DFT (r2SCAN) predicts that orthorhombic CuZn2Al [No. 25] has a shear modulus of 57 GPa and a Young's modulus of 147 GPa.

DFT (r2SCAN) gives tetragonal NiPt [No. 123] a shear modulus of 92 GPa and a Young's modulus of 243 GPa.

r2SCAN+rVV10 predicts that monoclinic In2(CN2)3 [No. 12] has a shear modulus of 24 GPa and a Young's modulus of 64 GPa.

DFT (PBEsol) gives tetragonal Nb4CN2 [No. 139] a shear modulus of 158 GPa and a Young's modulus of 399 GPa.

DFT (r2SCAN) gives rhombohedral CoSc3O6 [No. 148] a shear modulus of 87 GPa and a Young's modulus of 226 GPa.

r2SCAN+U gives tetragonal NiFeAs4O8 [No. 117] a shear modulus of 27 GPa and a Young's modulus of 72 GPa.

DFT (r2SCAN) gives orthorhombic Y2PdSe [No. 63] a shear modulus of 35 GPa and a Young's modulus of 92 GPa.

DFT (r2SCAN) gives orthorhombic Y5Si4 [No. 62] a shear modulus of 45 GPa and a Young's modulus of 114 GPa.

r2SCAN+D4 predicts that monoclinic SbAsOSeS [No. 14] has a shear modulus of 13 GPa and a Young's modulus of 32 GPa.

r2SCAN+rVV10 predicts that monoclinic Cs2AsSe2 [No. 12] has a shear modulus of 6 GPa and a Young's modulus of 16 GPa.

r2SCAN+rVV10 predicts that Mg2ZnO3 [Fddd] has a shear modulus of 112 GPa and a Young's modulus of 277 GPa.

DFT (PBEsol) gives orthorhombic Ba2Cu2Ga [No. 71] a shear modulus of 12 GPa and a Young's modulus of 32 GPa.

r2SCAN+rVV10 predicts that Al3AsSe3 [Cmc21] has a shear modulus of 30 GPa and a Young's modulus of 75 GPa.

DFT (r2SCAN) gives monoclinic tin tetraborate [No. 13] a shear modulus of 27 GPa and a Young's modulus of 68 GPa.

DFT (r2SCAN) gives HoOI [P4/nmm] a shear modulus of 20 GPa and a Young's modulus of 48 GPa.

r2SCAN+rVV10 gives monoclinic YInS2 [No. 12] a shear modulus of 20 GPa and a Young's modulus of 52 GPa.